DFT results

Formula, Space group, Case, Theory, Remark, Surface energy [J/m2], experimental value
TiNbC2, R-3m, "(11-20) surface, 9.3 Å film", PET-MAD-S 1.6 (machine-learned potential), -, 3.71, -
Mo4Re, "C2/m, monoclinic", "(100) slab, 19.1 Å film", optB88-vdW, doubtful: it includes the strain energy of another functional's geometry, 3.20, -
Al3PAs2, "P3m1, trigonal", "(11-20) slab, 4.0 Å film", PBEsol, -, 0.70, -
Co3Cu2, "Immm, orthorhombic", "(001) slab, 6.1 Å film", SevenNet-l3i5 (machine-learned potential), -, 3.24, -
ordered NaBr0.5Cl0.5, "P4/mmm, tetragonal", "(110) slab, 14.4 Å film", PBEsol, -, 0.14, -
NbAs, "I41md, tetragonal", "(100) slab, 3.4 Å film", PET-OMat-S (machine-learned potential), -, 1.70, -
orthorhombic CaCl2, "Pnnm, orthorhombic", "(010) slab, 6.5 Å film", PET-OMat-S (machine-learned potential), -, 0.23, -
NiAg3, P4/mmm, "(110) surface, 8.0 Å film", PBEsol, -, 1.30, -
NaBiS2, "Fdd2, orthorhombic", "(100) slab, 9.9 Å film", PBEsol, -, 0.57, -
Pb2SnTiO6, "I4/m, tetragonal", "(100) slab, 8.5 Å film", LAK, doubtful: it includes the strain energy of another functional's geometry, 1.13, -
Ag2NiSn, "P4/nmm, tetragonal", "(100) slab, 4.2 Å film", PBEsol, -, 1.10, -
MgZnO2, R3m, "(11-20) surface, 4.9 Å film", PBEsol, doubtful: it includes the strain energy of another functional's geometry, 1.42, -
MoCo2B4, "Immm, orthorhombic", "(001) slab, 18.6 Å film", PBEsol, doubtful: it includes the strain energy of another functional's geometry, 2.65, -
NiAs-type PtSn, P63/mmc, "(11-20) surface, 6.2 Å film", revPBE, doubtful: it includes the strain energy of another functional's geometry, 0.93, -
VMoN2, "P-3m1, trigonal", "(10-10) slab, 9.6 Å film", PBEsol, -, 2.36, -
IrAl3, "Pm-3m, cubic", "(111) slab, 6.7 Å film", MACE-MPA-0 (machine-learned potential), -, 0.88, -
Ru2Ir, "Immm, orthorhombic", "(100) slab, 8.1 Å film", RPBE, doubtful: it includes the strain energy of another functional's geometry, 2.93, -
ZnO, -, "(10-10) slab, 11.4 Å film", PBEsol, doubtful: it includes the strain energy of another functional's geometry, 0.93, -
MnP-type NiSi, "Pnma, orthorhombic", "(001) slab, 5.5 Å film", LDA, doubtful: it includes the strain energy of another functional's geometry, 2.10, -
Al2AsP, P3m1, "(11-20) surface, 9.9 Å film", PBE, -, 0.70, -
YScN2, "C2/m, monoclinic", "(010) slab, 5.0 Å film", PET-MAD-S 1.6 (machine-learned potential), -, 2.78, -
HfZrN, Pmn21, "(100) surface, 4.9 Å film", PET-OMAD-S (machine-learned potential), -, 2.27, -
Cd2ZnTe3, "Imm2, orthorhombic", "(010) slab, 13.5 Å film", optB88-vdW, doubtful: it includes the strain energy of another functional's geometry, 0.34, -
LiCrPBr, "P3m1, trigonal", "(11-20) slab, 5.3 Å film", PBEsol, -, 0.76, -
AlB2, "P6/mmm, hexagonal", "(11-20) slab, 6.0 Å film", PET-MAD-S 1.6 (machine-learned potential), -, 2.44, -
CGeSi6, P3m1, "(11-20) surface, 9.2 Å film", PBE, -, 0.61, -
TiCo2Al2, I4mm, "(110) surface, 6.0 Å film", revPBE, doubtful: it includes the strain energy of another functional's geometry, 1.92, -
stishovite (SiO2), "P42/mnm, tetragonal", "(100) slab, 12.6 Å film", PBEsol, -, 1.34, SiO2 (phase not stated): mean surface energy = 0.3 J/m²
zinc blende NbN, "F-43m, cubic", "(110) slab, 13.5 Å film", PBE, -, 0.30, -
CdZnS2, P3m1, "(11-20) surface, 3.9 Å film", r²SCAN, -, 0.35, -
AlAs, -, "(110) slab, 12.2 Å film", PBE, -, 0.71, -
monoclinic AgO, -, "(001) slab, 10.7 Å film", PBE, -, 0.86, -